First-principles data

1. Sn1 Te4 Zr1(110) in No. 74, film 8.4 angstroms in thickness: PBEsol valence band maximum below the vacuum level 5.24 eV
2. Pt3 S8 Sn1 in No. 10, 2D sheet, 3L: rVV10 valence band maximum below the vacuum level 6.03 eV
3. Al2 N1 P1(11-20) in No. 160, film 8.7 angstroms in thickness: LAK valence band maximum below the vacuum level 5.26 eV
4. MgSeO<sub>3</sub> (magnesium selenite) in No. 62, (100) surface plane, film 5.9 angstroms in thickness: TASK valence band maximum below the vacuum level 6.82 eV
5. S1 Se1 Te1 Zn3(100) in No. 44, film 4.0 angstroms in thickness: rVV10 valence band maximum below the vacuum level 5.26 eV
6. BeGeSb2 in I-42d, (110) surface, 8.2 Å film: MS-B86bl valence band maximum below the vacuum level 4.63 eV
7. F6 In1 Ti1 Tl1(010) in No. 8, film 9.1 angstroms in thickness: HISS valence band maximum below the vacuum level 7.34 eV
8. Ac2 Cs1 F7(100) in No. 65, film 7.8 angstroms in thickness: HISS+SOC valence band maximum below the vacuum level 9.26 eV
9. Ba1 Ca1 P2 Zn1(100) in No. 36, film 6.3 angstroms in thickness: r2SCAN valence band maximum below the vacuum level 3.50 eV
10. Hf2 S3 Se3 Zr1 in No. 157, 2D sheet, 3L: rVV10 (remark: doubtful) valence band maximum below the vacuum level 5.94 eV
11. PtPd3Te8 in P-3m1, (10-10) surface, 3.5 Å film: r2SCAN valence band maximum below the vacuum level 4.77 eV
12. F1 La1 O3 Se1(001) in No. 11, film 6.7 angstroms in thickness: TASK valence band maximum below the vacuum level 5.92 eV
13. Ba4 O1 P2(110) in No. 64, film 13.0 angstroms in thickness: PBEsol valence band maximum below the vacuum level 2.44 eV
14. LaAgF4 in P4/mmm, (101) surface, 13.2 Å film: HISS valence band maximum below the vacuum level 8.24 eV
15. Ag2 K1 Rb1 Te2(11-20) in No. 164, film 9.5 angstroms in thickness: r2SCAN valence band maximum below the vacuum level 4.58 eV
16. Hf2 S4 Se2 Sn1 in No. 8, 2D sheet, number of layers: 1: mTASK (remark: doubtful) valence band maximum below the vacuum level 6.49 eV
17. Cu2MoSe4 in I-42m, sheet, 2 layers: optB86b-vdW valence band maximum below the vacuum level 5.37 eV
18. ordered ZnS<sub>0.4</sub>Te<sub>0.6</sub>(100) in No. 119, film 8.2 angstroms in thickness: PBEsol valence band maximum below the vacuum level 5.12 eV
19. Cs1 F3 Na2(010) in No. 71, film 4.6 angstroms in thickness: LDA valence band maximum below the vacuum level 6.56 eV
20. barium nickelate in P63mc, (11-20) face, 11.2 Å thick film: HSE12 valence band maximum below the vacuum level 6.72 eV
21. As2 K2 Pb1 Sn1(11-20) in No. 156, film 4.2 angstroms in thickness: r2SCAN valence band maximum below the vacuum level 3.53 eV
22. Ag2 In1 O4 Sc1(10-10) in No. 164, film 8.4 angstroms in thickness: r2SCAN valence band maximum below the vacuum level 5.50 eV
23. Fr1 I3 Zn1(010) in No. 36, film 22.1 angstroms in thickness: mBEEF valence band maximum below the vacuum level 6.41 eV
24. Mg1 O6 Ti3(11-20) in No. 148, film 10.3 angstroms in thickness: r2SCAN valence band maximum below the vacuum level 4.16 eV
25. Ga3 In1 S1 Se3, neutral Ga-on-In antisite in a sheet, 32-site supercell: HSE06 valence band maximum below the vacuum level 6.44 eV
26. ZnTe (zinc telluride) in No. 186, (10-10) surface plane, film 3.7 angstroms in thickness: LDA valence band maximum below the vacuum level 5.65 eV [expt.: ZnTe (F-43m): ionisation energy = 5.79 eV]
27. As1 Ga3 N1 Sb1(010) in No. 8, film 3.8 angstroms in thickness: r²SCAN+SOC valence band maximum below the vacuum level 5.46 eV
28. O4 Sr5(001) in No. 87, film 10.4 angstroms in thickness: LDA valence band maximum below the vacuum level 2.44 eV
29. Hg3 Mg1 Se1 Te3(11-20) in No. 160, film 6.8 angstroms in thickness: HSE06 valence band maximum below the vacuum level 5.60 eV
30. As1 Cu1 Mg1, (11-20)-oriented film, around 8 Å in thickness, indices relative to the ordered structure's axes, outermost Mg exchanged for Zn: HSE06 valence band maximum below the vacuum level 4.77 eV
31. In1 P1 S2 Se2(100) in No. 5, film 14.7 angstroms in thickness: r²SCAN-L valence band maximum below the vacuum level 6.02 eV
32. Hf2 Mg3 N6 Ti1(100) in No. 12, film 19.8 angstroms in thickness: r2SCAN valence band maximum below the vacuum level 4.03 eV